AlBr/Mo(111) adsorption system / rev-vdW-DF2 (remark: some starts fell apart, so it may be short-lived) / shortest Al-Mo distance (adsorbate Al, surface Mo) 2.63 angstrom / shortest Br-Mo distance (adsorbate Br, surface Mo) 2.63 angstrom / d(Al–Br) in the adsorbate 2.56 angstrom